Calculated properties

[HSE06 (partly with r2SCAN force constants) + T-matrix and Boltzmann transport] indium arsenide (InAs), vanadium atom occupying an In lattice site, neutral defect with 2 unpaired electrons, concentration 1 × 10²⁰ cm⁻³, T = 300 K, RTA (remark: the same calculation in r2SCAN missed its lab check; leaves out scattering by the defect's spin or reorientation): frequency below which phonons carry 50% of the heat = 1.0 THz, phonon MFP at 50% thermal conductivity accumulation = 430 nm
[PBEsol (partly with r2SCAN force constants) + T-matrix and Boltzmann transport] silicon (Si), S_Si, defect charge q = 0, n_def = 1 × 10^20 cm^-3, T = 300 K, RTA solution (remark: the same calculation in r2SCAN missed its lab check; rough, as its electronic state depends on the k-points; the force constants are rough; sensitive to a small gap between the defect's levels): frequency below which phonons carry 50% of the heat = 1.4 THz, phonon MFP at 50% thermal conductivity accumulation = 1200 nm
[HSE06 (partly with r2SCAN force constants) + T-matrix and Boltzmann transport] magnesium oxide (MgO), As_i, defects of charge -1 at 1×10²⁰ cm⁻³, 300 K, single-mode relaxation time approximation, no scattering by free electrons or holes (remark: the same calculation in r2SCAN missed its lab check on dopants that give free carriers; the defect's scattering is probably a little low): frequency below which phonons carry 50% of the heat = 6.3 THz, phonon MFP at 50% thermal conductivity accumulation = 17 nm
[PBEsol (partly with r2SCAN force constants) + T-matrix and Boltzmann transport] diamond (carbon), Li_i, neutral charge state, 1 unpaired electron, defect concentration 1 × 10²⁰ cm⁻³, T = 300 K, RTA (remark: the same calculation in r2SCAN missed its lab check; leaves out scattering by the defect's spin or reorientation; from a small supercell, whose images affect the defect strongly): frequency below which phonons carry 50% of the heat = 6.9 THz, phonon MFP at 50% thermal conductivity accumulation = 1400 nm
[r2SCAN + T-matrix and Boltzmann transport] alpha-Al2O3, Bi on Al's site, charge +2, no free-carrier scattering, 1e20 defects/cm³, 300 K, relaxation-time approximation (remark: this method missed its lab check on dopants that give free carriers; the defect's scattering is probably a little low; may not be converged in the phonon mesh): frequency below which phonons carry 50% of the heat = 5.5 THz, phonon MFP at 50% thermal conductivity accumulation = 26 nm
[r2SCAN + T-matrix and Boltzmann transport] gallium nitride (GaN), W_Ga, charge state +1, 2 unpaired electrons, free-carrier scattering neglected, defect concentration 1 × 10²⁰ cm⁻³, T = 300 K, RTA (remark: this method missed its lab check on dopants that give free carriers; the defect's scattering is probably a little low; leaves out scattering by the defect's spin or reorientation): frequency below which phonons carry 50% of the heat = 2.2 THz, phonon MFP at 50% thermal conductivity accumulation = 160 nm
[r2SCAN + T-matrix and Boltzmann transport] monoclinic ZrO2 [P21/c], Si on Zr's site, neutral, Si relaxed off the site, 1e20 defects/cm³, 300 K, relaxation-time approximation (remark: this method missed its lab check; the host's anharmonic force constants fit less well than usual): frequency below which phonons carry 50% of the heat = 2.6 THz, phonon MFP at 50% thermal conductivity accumulation = 23 nm
[HSE06 (partly with r2SCAN force constants) + T-matrix and Boltzmann transport] beta-silicon nitride, B_Si, neutral charge state, 1 unpaired electron, defect concentration 1 × 10²⁰ cm⁻³, T = 300 K, RTA (remark: the same calculation in r2SCAN missed its lab check; leaves out scattering by the defect's spin or reorientation; this method makes the pure crystal's conductivity far too high): frequency below which phonons carry 50% of the heat = 4.1 THz, phonon MFP at 50% thermal conductivity accumulation = 350 nm
[r2SCAN + T-matrix and Boltzmann transport] 4H-silicon carbide [P6_3mc], As_i, 4H, charge state 0, 1 unpaired electron(s), 1×10²⁰ cm⁻³, 300 K, RTA (remark: this method missed its lab check; leaves out scattering by the defect's spin or reorientation): frequency below which phonons carry 50% of the heat = 2.3 THz, phonon MFP at 50% thermal conductivity accumulation = 1800 nm